r2SCAN+rVV10 run on non-crystalline SiO2 with 4.1 surface OH groups per square nanometer, reaction O-H* + RuO4 → O-RuO3(OH)* at a full inhibitor layer of CF3COOH (bound by CF3COOH + OH* → C2O2F3* + H2O; 3.4 per nm²), less one molecule per cell,, 1.45 nm² of surface per supercell (remark: one patch of a glass that a learned potential made; the slab has a lower form) finished: reacting H-O distance at the transition state (shorter of two) = 1.08 Å, longer forming-or-breaking H-O distance at the TS = 1.37 Å, d(Ru–O) of the reacting pair at the TS = 2.22 Å
scalar-relativistic r2SCAN run on Cl + Zr system (two neutral atoms in free space), zero of energy at infinitely separated atoms, lowest electronic state obtained (remark: not checked against measurements; r2SCAN's free Zr atom has a configuration that isn't the lowest in CCSD(T)) finished: pair interaction energy at an interatomic distance of 0.9 Å = 189.9 eV, pair interaction energy at an interatomic distance of 1 Å = 122.5 eV, pair interaction energy at an interatomic distance of 1.1 Å = 79.64 eV, pair interaction energy at an interatomic distance of 1.2 Å = 52.23 eV, pair interaction energy at an interatomic distance of 1.3 Å = 33.77 eV, pair interaction energy at an interatomic distance of 1.4 Å = 20.96 eV
ωB97X-D3(BJ) run on pre-reaction complex of the gas-phase ligand exchange SiH3N(CH3)2 + AlCl3 → SiH2ClN(CH3)2 + AlHCl2, total electron spin 0 finished: separation of the aluminum and hydrogen atoms between which the reaction forms a bond = 3.19 Å, Al–H Mayer BO (bond made in the reaction) = 0.00
HSE06 on r2SCAN geometries run on a-InGaZnO (In:Ga:Zn = 5:1:6), Zn atom (bonded to 4 O; 2.75 Å from the defect) at interstitial H (charge -1; as H on metal; nearest metals Zn at 1.7 Å, Zn at 1.8 Å, Zn at 2.7 Å, Zn at 3.1 Å and Zn at 3.2 Å) (remark: such values missed their lab check; a learned potential made the glass; usually not the lowest form at this charge) finished: zinc-67 quadrupolar coupling C_Q = 13.1 MHz
LDA + Landauer transport run on Σ7 (312) twin boundary in B20 CoSi (remark: the same calculation in r2SCAN missed its lab check on pure metals' clean boundaries; sensitive to the cell, as the crystal has few channels; its magnetic state is unsure) finished: spin-up areal resistance = 61.4 fΩ m², spin-down resistance-area product = 61.4 fΩ m²
PBE0-D3(BJ)/SMD//B3LYP-D4 run on NH3-assisted hydrolysis of the Si–N bond in the silicon nitride cluster model Si(NH2)3-NH2 in aqueous solution, 3 added explicit waters, c(etchant) = 1 mol/L, along the associative path (remark: this method missed its lab check; the change with temperature is unreliable; ωB97M-V's Si-N barriers are far below those from measured etch rates) finished: log10 of the per-bond transition state theory rate in s⁻¹ at 80 °C in 1 M etchant = 2.5
optB88-vdW//rev-vdW-DF2 run on the reaction C2H4* → CH2CH* + H* on Pt(111) (remark: not checked against measurements) finished: reaction energy for separately adsorbed reactants and products = 0.18 eV
optB88-vdW//rev-vdW-DF2 run on the reaction CH3CH2CH3* → CH3CHCH3* + H* on Al-terminated γ-TiAl(110) (remark: not checked against measurements) finished: reaction energy for separately adsorbed reactants and products = 0.19 eV
ωB97M-V/C-PCM//B3LYP-D4 run on the aqueous cleavage of the Ge-H bond of GeH(GeH3)2-H (a cluster model of germanium) by F⁻, 6 further explicit waters, etchant at 1 mol/L, direct path with no adduct (remark: this method missed its lab check; ωB97M-V's barriers for Ge and SiGe are far above those from measured etch rates) finished: activation free energy at 25 °C (largest rise from the reactants or any earlier minimum) = 167.4 kJ mol⁻¹, log10 of the per-bond transition state theory rate in s⁻¹ at 25 °C in 1 M etchant = -16.5
ωB97M-V//ωB97X-D3(BJ) run on gas-phase dissociation GeMe2(NH2)⁻ → GeMe(NH2)⁻ + CH3 (remark: not checked against measurements) finished: dissociation energy at 0 K = 2.77 eV
r2SCAN-D4//ωB97X-D3(BJ) run on electron-impact ion-pair formation from gas-phase MoOCl2 giving MoCl2⁺ and O⁻ (remark: not checked against measurements) finished: thermodynamic threshold (T = 0 K) = 13.81 eV
ωB97M-V/SMD//B3LYP-D4 run on aqueous cleavage of the Si-Si bond of Si(SiH3)(PH2)(OH)-SiH3 (a cluster model of silicon with phosphorus) by water, microsolvated by 3 additional waters, in pure water, associative channel (remark: this method missed its lab check) finished: ΔG‡ component at 25 °C from the electronic energy in vacuum = 105.7 kJ mol⁻¹, implicit solvation contribution to the free energy barrier at 25 °C = -49.5 kJ mol⁻¹, vibrational zero-point term in the activation Gibbs energy at T = 25 °C = 5.0 kJ mol⁻¹, thermal contribution to the activation enthalpy (excluding zero-point energy) at 25 °C = -3.2 kJ mol⁻¹, −TΔS contribution to ΔG‡ at 25 °C = 50.9 kJ mol⁻¹
HSE06 on r2SCAN+rVV10 geometries run on monoclinic (P21/c) Hf0.5Zr0.5O2 with Sn on 6.25% of the cation sites, clamped to the polar phase's (001) plane at -2% biaxial strain, in its own lowest orientation, one quasi-random Hf15Zr15Sn2O64 cell (remark: not checked against measurements) finished: calculated band gap (counting any defect levels) = 5.38 eV
transition-state theory with Eckart tunneling on PW6B95-D3(BJ)//ωB97X-D3(BJ) run on gas-phase silylation reaction MoO2Cl2 + SiH4 → MoO2(SiH3)Cl + HCl (remark: not checked against measurements) finished: log10 k_HPL at 100 °C (k in cm³/molecule/s) = -35.4, log10 k_HPL at 200 °C (k in cm³/molecule/s) = -30.6, log10 k_HPL at 300 °C (k in cm³/molecule/s) = -27.4, log10 k_HPL at 400 °C (k in cm³/molecule/s) = -25.1
HSE06 run on Si, substitutional platinum (PtSi), charge -1, spin 1/2, about C1 symmetry, nucleus: Si with 4 Si at 2.35 to 2.36 Å, 5.97 Å from the atom with the most spin, mean of 2 alike (remark: not the lowest state that a search found; the ground state is unsure; the isotropic part lacks core polarization) finished: weakest principal silicon-29 hyperfine coupling = -26.8 MHz, intermediate-magnitude principal value of the ²⁹Si hyperfine tensor = -27.4 MHz, ²⁹Si principal hyperfine coupling constant of largest magnitude = -39.1 MHz
PBEsol ΔSCF on r2SCAN+rVV10 geometries run on fluorinated monoclinic HfO2(-111) with a surface F density of 18.3 × 10¹⁴ cm⁻², surface Hf atom (bonded to 4 F and O, and to 2 N of the adsorbate; 0.1 Å below the adsorbate-free surface's top heavy atom) beside intact adsorbed SiMe2(NMe2)2, adsorbate coverage of 0.76 per nm² (remark: its lab check passed, but had no case like this; the surface is metastable, as it has a lower form; its calibration, in a metal, may not carry over; a bond of the surface opens; less sure for a transition metal in a compound) finished: binding energy Eb of the hafnium 4f7/2 level with respect to the vacuum level of the surface without adsorbates (calibrated to one measured line) = 24.40 eV
RPBE//r2SCAN+rVV10 run on Ru(0001) surface, no adsorbates or surface termination groups, reaction NH3 → NH2* + H* (dissociative adsorption), slab model with a 1.01 nm² lateral cell (remark: not checked against measurements) finished: precursor-state adsorption energy before reaction (negative = bound) = -0.63 eV, E_rxn (product vs. separated reactants) = -0.62 eV
r2SCAN run on Al3Sc (#221), chlorine interstitial (Cl_i), ground-state configuration, 4 Al and 2 Sc around Cl, matrix Al forced out of lattice positions finished: partial charge on chlorine from Bader analysis = -1.35 e, chlorine atomic volume V from Bader partitioning = 19.7 Å³
HSE06 on r2SCAN+rVV10 geometries run on two-layer PtSe2 with antiparallel alignment and atomic planes ordered AbC AcB from bottom to top, sites labeled bottom to top, uppercase for anions and lowercase for cations (remark: not checked against measurements) finished: VBM relative to the vacuum level above (at 0.24 of the way from Γ to K) = -5.571 eV, contribution of layer 1 from the bottom to the valence band maximum = 52 %, contribution of layer 2 from the bottom to the valence band maximum = 48 %, CBM energy vs. the upper vacuum level (at 0.50 of Γ→M) = -4.347 eV, share of the CBM partial charge density in layer 1 from the bottom = 46 %, share of the CBM partial charge density in layer 2 from the bottom = 54 %
harmonic transition-state theory on rev-vdW-DF2 run on the reaction Ti(N(CH3)2)2* → Ti(N(CH3)2)* + N(CH3)2* on Al-terminated Al3Ti(110) (remark: this method missed its lab check on barriers) finished: log10 of the forward rate constant in s⁻¹ at 200 °C = 2.2, log10 of the forward rate constant in s⁻¹ at 300 °C = 4.1, log10 of the forward rate constant in s⁻¹ at 400 °C = 5.3
r2SCAN with a full core hole run on low-density a-InGaZnO4 (ρ = 5.53 g/cm³), O atom (neighbours Zn at 1.91 Å (which has 4 O), Zn at 2.04 Å (4 O), In at 2.18 Å (6 O), In at 2.25 Å (5 O)), defect-free, melt-quenched sample 1, broadened by 1 eV, energy scale aligned to the experimental peak of ZnO (remark: such values missed their lab check; a learned potential made the glass) finished: O K-edge absorption threshold (taken at a cross-section of 0.25 Mb) = 531.75 eV, intensity-weighted mean energy of the O K-edge absorption (528–548 eV) = 538.42 eV, X-ray absorption peak energy Ep (O K edge, 1st of 5 peaks) = 533.3 eV, energy of the 2nd of 5 peaks in the O K-edge XANES = 535.8 eV, energy of the 3rd of 5 peaks in the O K-edge XAS spectrum = 539.6 eV, O K-edge NEXAFS peak position (4th of 5) = 542.0 eV
PBEsol + Boltzmann transport with a constant mean free path run on InPPd5 (#123), relaxed using the r2SCAN functional (remark: the same calculation in r2SCAN missed its lab check; a component's sign depends on the scattering that is assumed) finished: ordinary RH at 295 K (H ∥ a, low-field limit, negative if electron-like) = -2.72 ×10⁻¹⁰ m³/C, ordinary Hall coefficient R0 in the low-field limit (T = 295 K, H ∥ c, negative for electrons) = 6.67 ×10⁻¹⁰ m³/C, directional mean of the ordinary Hall coefficient for ωcτ ≪ 1 at 295 K (RH < 0 for electrons) = 0.413 ×10⁻¹⁰ m³/C
r2SCAN run on a-In-Zn-O (cation ratio In:Zn = 1:3), metal with a share of the trapped electrons at interstitial H (charge -1; with two electrons trapped on metals) (remark: such values missed their lab check; a learned potential made the glass; most sites may ionize in a larger cell; some sites include a lasting rearrangement of the glass; most sites are probably less stable than at charge +1) finished: site-averaged magnitude of the ⁶⁷Zn NMR quadrupolar coupling C_Q (9 such Zn sites) = 19.1 MHz, min abs(C_Q) of ⁶⁷Zn over 9 sites where the atom is Zn = 10.6 MHz, ⁶⁷Zn C_Q magnitude (max of 9 Zn sites) = 34.5 MHz, variability (1 SD) in the magnitude of the ⁶⁷Zn QCC (C_Q) across 9 Zn-occupied sites = 8.1 MHz
RPBE + Boltzmann transport run on NiAs-type BiPt (remark: the same calculation in r2SCAN missed its lab check) finished: phonon-limited electrical resistivity along a at 673 K = 25.8 μΩ·cm, electrical resistivity due to phonon scattering at 673 K, current along c = 38.1 μΩ·cm, orientationally averaged phonon-limited resistivity at 673 K = 28.9 μΩ·cm